First-principles data

RPBE run on titanium disilicide [Cmcm], germanium atom occupying a titanium lattice site (remark: not checked against measurements) finished: formation energy above that of the most favorable Ge site, at the Ti-rich extreme where the formation energy of a native defect falls to zero = 4.38 eV, formation energy above that of the most favorable Ge site, at the Si-rich extreme where the formation energy of a native defect falls to zero = 1.10 eV, E_f − E_f,min for Ge sites at mid-range chemical potentials = 2.74 eV
DFT-PBEsol run on titanium monosilicide [Pnma], germanium atom occupying a titanium lattice site (remark: not checked against measurements) finished: formation energy above that of the most favorable Ge site, at the Ti-rich extreme where the formation energy of a native defect falls to zero = 6.51 eV, formation energy above that of the most favorable Ge site, at the Si-rich extreme where the formation energy of a native defect falls to zero = 0.00 eV, E_f − E_f,min for Ge sites at mid-range chemical potentials = 3.17 eV